DFT results

Crystal; Symmetry; System; Theory; Remark; Principal ⁸⁹Y hyperfine value (smallest in size) [MHz]; Principal ⁸⁹Y hyperfine value (middle in size) [MHz]; Principal ⁸⁹Y hyperfine value (largest in size) [MHz]
cubic yttrium oxide; Ia-3; calcium–nitrogen complex (Ca_{Y}–N_{O}), charge -1, spin 1/2, on the Y site with 6 O at a mean 2.28 Å, about C1 symmetry, nucleus: Y with 1 N at 2.27 Å and 5 O at 2.27 to 2.33 Å, 2.27 Å from the atom with the most spin; HSE06; the isotropic part lacks core polarization; 8.18; 9.10; 9.27
α-alumina; -; carbon–yttrium complex (C_{O}–Y_{Al}), charge +1, spin 1/2, about C1 symmetry, nucleus: Y with 6 O at 2.06 to 3.06 Å and 1 C at 2.49 Å, part of the defect, 2.49 Å from the atom with the most spin; HSE06; "a lower, rearranged state exists; the isotropic part lacks core polarization"; -18.1; -18.7; -32.3
ferroelectric orthorhombic hafnium oxide; -; fluorine–yttrium complex (F_{O}–Y_{Hf}), charge +1, spin 1/2, on the O site with 3 Hf at a mean 2.10 Å, about C1 symmetry, nucleus: Y with 6 O at 2.19 to 2.36 Å and 1 F at 2.20 Å, part of the defect, 2.36 Å from the atom with the most spin; HSE06; "the electron may be partly the host's own; the isotropic part lacks core polarization"; 0.81; 2.31; 2.44
w-aluminum nitride; -; hafnium–yttrium complex (Hf_{Al}–Y_{Al}), charge 0, spin 1/2, about C1 symmetry, nucleus: Y with 5 N at 2.16 to 2.99 Å, part of the defect, 3.1 Å from the atom with the most spin; HSE06; "hardly checked against measurements for such a metal; the isotropic part lacks core polarization"; -12.6; -15.4; -47.0